DFT results

HSE06 on r2SCAN geometries run on a-InGaZnO₄ (cooling rate 270 K/ps), In atom (neighbours O at 2.06, 2.09 and 2.19 Å; nearest metal In at 3.02 Å; 2.47 Å from the defect) with the most spin in its sphere at an O vacancy holding one H (charge 0; as H on metal; the missing O was bonded to 2 In and 2 Zn; nearest metals Zn at 1.9 Å, In at 2.0 Å, In at 2.5 Å, Zn at 2.8 Å and In at 3.5 Å) (remark: not checked against measurements; a learned potential made the glass; this method's Ga and In couplings were 30 to 70% too small in two measured radicals; the isotropic part lacks core polarization; this form is never the stable one in HSE06) finished: isotropic ¹¹⁵In HFCC = 4689 MHz, A_min(¹¹⁵In) (hyperfine principal value of smallest magnitude) = 4579 MHz, principal ¹¹⁵In hyperfine coupling constant of intermediate magnitude = 4581 MHz, ¹¹⁵In hyperfine interaction along the principal axis of strongest coupling = 4907 MHz